compound  symmetry  case  theory  electron affinity [eV]
wurtzite aluminum phosphide(11-20) slab  P6₃mc, hexagonal  t_film = 9.7 Å  r2SCAN  3.74